Calculated properties

AlBAs2 (space group R3m), +2% biaxial strain in the (0001) plane, other dimensions held | DFT (PBEsol) | energy relative to the unstrained cell 8.626 meV/atom | mean in-plane stress, positive in tension 3.798 GPa